AgNi in P4/mmm was studied in EAM (force field), where its incompressibility equals 127 GPa. Within rVV10, C2N2Te4 in P21/c is found to have an incompressibility of 11 GPa. NiAuAl4 in P3m1 was studied in EAM (force field) (remark: doubtful: it relaxed to a cell whose proportions differ from the given one's by over 8%), where its incompressibility equals 94 GPa. Nb5W4Co in P4/mmm was studied in SevenNet-l3i5 (machine-learned potential), where its incompressibility equals 229 GPa. Ga6NP4As in P3m1 was studied in SevenNet-l3i5 (machine-learned potential), where its incompressibility equals 75 GPa. In experiments on Rh (Fm-3m), the bulk modulus is 269 GPa. Within PET-OMat-S (machine-learned potential), metallic rhodium (Rh) is found to have an incompressibility of 244 GPa. Within SOGGA, tetragonal C2 In4 S1 Se1 in I-4 is found to have an incompressibility of 85 GPa. CdB2C8N8 in P-3m1 was studied in rev-vdW-DF2, where its incompressibility equals 17 GPa. Within DFT-r2SCAN, monoclinic Al2 Mg1 Se2 Te2 in C2 is found to have an incompressibility of 35 GPa. Within PET-OMAD-S (machine-learned potential), trigonal Bi1 Cl6 Cs1 Ge1 in P312 (on the lattice of CsGeBiBr6) is found to have an incompressibility of 5 GPa. Within PET-OMAD-S (machine-learned potential), orthorhombic zinc tin arsenide (ZnSnAs₂) in Amm2 is found to have an incompressibility of 56 GPa. Within r²SCAN+rVV10, hexagonal Fe3 Si1 Te2 in P6₃/mmc is found to have an incompressibility of 55 GPa. Within EAM (force field), Ag5Al4 in P63/mcm is found to have an incompressibility of 87 GPa. In experiments on CO2 (I-42d), the bulk modulus is 114 GPa (V (partially collapsed β-cristobalite), EOS fit to data up to 120 GPa, XRD equation of state). carbon dioxide-V was studied in DFT-PBEsol, where its incompressibility equals 149 GPa. trigonal C2 Nb1 Zr1 in P-3m1 was studied in DFT-PBEsol, where its incompressibility equals 276 GPa. Pt5GeP in P4/mmm was studied in DFT-PBEsol, where its incompressibility equals 228 GPa. triclinic Br5 N2 P1 in P1 was studied in PET-MAD-S 1.6+D3(BJ) (machine-learned potential) (remark: doubtful: the cell isn't fully relaxed), where its incompressibility equals 5 GPa. trigonal Cu1 Ga2 S4 in P-3m1 was studied in rVV10, where its incompressibility equals 44 GPa. monoclinic Be1 P1 Pb1 Sb1 in Cc (on the lattice of BeSnPSb) was studied in PET-MAD-S 1.6 (machine-learned potential), where its incompressibility equals 68 GPa. Within DFT-r2SCAN, tetragonal O2 Rb5 Rh1 Se1 in P4/mmm is found to have an incompressibility of 23 GPa. hexagonal Pd2Ge in P-62m was studied in DFT-r2SCAN, where its incompressibility equals 169 GPa. Within MACE-MPA-0 (machine-learned potential), MgAlSc8Cd2Zn4 in P2/m is found to have an incompressibility of 61 GPa. GaAl4N2As3 in I-4m2 was studied in DFT-HSE06, where its incompressibility equals 106 GPa. Within PBEsol+D3(BJ), CuInSiTe4 in I-4 is found to have an incompressibility of 39 GPa.